DFT results

## Ti4SbN2S (P-6m2), (11-20) surface, 6.4 Å film
DFT (PBEsol) results
electronic DOS in a window of about ±0.2 eV centered on the Fermi energy: 0.630 states/eV per atom

## Ni$_8$BC$_3$ (P422, No. 89)
HSE06 hybrid DFT results
ΔE$_f$: 0.36 eV atom⁻¹

## Ba$_5$Al$_6$ (P$\bar{6}$m2, No. 187), neutral Ba self-interstitial, 33-atom cell, Al-rich
HSE06 hybrid DFT results
remark: doubtful: it includes the strain energy of another functional's geometry
formation energy E$_f$: 2.33 eV

## trigonal K$_2$SiH$_6$, (11$\bar{2}$0)-oriented surface, 5.3 Å film
DFT (PBEsol) results
ionization potential: 3.41 eV